Simulation summary

We ran r2SCAN on a neutral Cu vacancy (V_{Cu}) (next to 3 Ca, 3 Cu and 4 Ga) in triclinic Ca3Cu8Ga3 (P-1) (28-atom supercell) and found that its average nearest-neighbor outward relaxation at the defect site is -0.014 Å and its maximum host-atom displacement is 0.210 Å.

When a neutral Zr self-interstitial (Zr_{i}) in orthorhombic ZrNiSi (Imm2) (24-atom supercell) is calculated with TASK, the average DOS within approximately ±0.4 eV of the Fermi level is 0.464 states/eV per atom.

We ran rVV10 on cubic NpH2(111) surface (Fm-3m) (8.9 Å thick film) (remark: not the ground state; doubtful: it includes the strain energy of another functional's geometry) and found that its surface energy σ is 1.14 J/m^2.

We ran HSE06 on cubic Ca2RuAlO6 (Fm-3m) (remark: not the ground state) and found that its bulk modulus B is 195 GPa.

When Ti substituting for Al in PdAl2 (Fm-3m) (1 in 32) is calculated with LDA (remark: doubtful: it includes the strain energy of another functional's geometry), the substitutional energy is 0.91 eV.

We ran r2SCAN on tetragonal YRhBC (P4/nmm) and found that its average DOS within approximately ±0.4 eV of the Fermi level is 0.422 states/eV per atom.

When monoclinic NbVSb4 (Cm) is calculated with PBEsol, the frequency of the lowest Γ-point optical mode (negative values denote imaginary frequencies) is 90.89 cm^-1.

When B substituting for N (site 1 of 2) in Zr7C3N4 (C2/m) (1 in 12) is calculated with PBEsol, the average DOS within approximately ±0.4 eV of the Fermi level is 0.249 states/eV per atom.

We ran LDA on Te incorporated on the Cl sublattice (Te_{Cl}) (site 2 of 3) in monoclinic TlZnCl3 (Cc) (substituted fraction x = 1/18) and found that its total magnetic moment per cell is 1 Bohr magnetons and its maximum spin magnetic moment on a single atom is 0.754 Bohr magnetons.

When tetragonal Co6Pd (I4/mmm) is calculated with r2SCAN, the unit-cell parameter a is 2.565 Å, the cell length c is 24.48 Å, the D_calc is 9.484 g cm⁻³, the average nearest-neighbor distance is 2.475 Å and the minimum nearest-neighbour distance is 2.456 Å.

We ran AM05 on a neutral Li vacancy (V_{Li}) (next to 3 Li and 3 N) in trigonal Li6NCl3 (P-3m1) (40-atom supercell) and found that its total magnetic moment per cell is 1.003 Bohr magnetons and its maximum spin magnetic moment on a single atom is 0.262 Bohr magnetons.

When a slab model of the (100) surface of Co3Pt4Ni2 (with a thickness of about 8 Å, orientation given in the ordered crystal's own axes) is calculated with r2SCAN, the net magnetic moment μ is 1.06 μB/atom.